According to DFT (PBE), titanium nitride in #139 (+3% biaxial strain in the (001) plane) has an electronic DOS in a window of about ±0.4 eV centered on the Fermi energy of 0.458 states/eV per atom.